Calculated properties

Within GGA-PBEsol, a (100)-oriented Ag2Al surface (P4/nmm) (4.3 Å slab) is found to have an E_surf of 1.17 J m-2.

a (110)-oriented TaNb2Al surface (P4/mmm) (4.8 Å slab) was studied in r2SCAN+SOC, where its E_surf equals 2.22 J m-2.